{"compound": "ordered PtS0.25Se0.75Te", "space_group": "Pm, #6", "system": "neutral Se vacancy (site 2 of 3), 24-atom cell, chemical potentials of the pure elements", "method": "vdW-DF", "remark": "doubtful: it includes the strain energy of another functional's geometry", "formation energy [eV]": 1.0}
{"compound": "In5N2PAs2", "space_group": "Imm2, #44", "method": "PBEsol", "bulk modulus [GPa]": 75}
{"compound": "La6BiO12", "space_group": "R-3, #148", "system": "substitutional F impurity at the O site (next to 1 Bi), 1 out of 24", "method": "HSE06", "substitution energy [eV]": -4.2}
{"compound": "rhombohedral KO3I", "space_group": "R3m", "lab value": "KO3I (P1): density = 3930 kg/m³, or 3.93 g/cm³ (305 K)", "method": "r2SCAN", "lattice constant a [Å]": 6.234, "lattice constant c [Å]": 7.863, "density [g/cm³]": 4.029, "mean distance to the nearest neighbour [Å]": 2.044, "shortest distance between two atoms [Å]": 1.819}
{"compound": "Sc6CuSe2", "space_group": "P-62m, #189", "method": "LAK", "density of states within about 0.4 eV of the Fermi level [states/eV per atom]": 0.925}
{"compound": "LiCuGa2Se4", "space_group": "I-42m", "system": "Te substituting for Se, 12.5% Te", "method": "HSE06", "calculated widest gap near the Fermi level [eV]": 1.181, "calculated gap between filled and empty levels [eV]": 1.181}
{"compound": "TiNi3Si8", "space_group": "C2/m, #12", "system": "substitutional Sb impurity at the Si site (site 2 of 4), 1 out of 24", "method": "LDA", "density of states within about 0.4 eV of the Fermi level [states/eV per atom]": 0.423}
{"compound": "Zr4N3", "space_group": "Cmmm", "method": "vdW-DF-C09", "density of states within about 0.4 eV of the Fermi level [states/eV per atom]": 0.399}